Computed values

According to RPBE//rev-vdW-DF2, the reaction of adsorbed AlI with adsorbed H to form adsorbed Al and adsorbed HI on Mo(110) (remark: this method puts whole depositions too far uphill) has a reaction energy (each species adsorbed separately) of 1.89 eV.
According to rev-vdW-DF2//r2SCAN+rVV10, the reaction O-H* + MoCl5 → O-MoCl4* + HCl at a full inhibitor layer of 3-hexyne (bound by hexyne + H* → C6H11*; 2.7 per nm²) on a-TiO2 (4.1 OH/nm²) (1.46 nm² of surface per supercell) (remark: not checked against measurements; one patch of a glass that a learned potential made) has a reaction energy (from the separated reactants to the separated products) of -0.82 eV.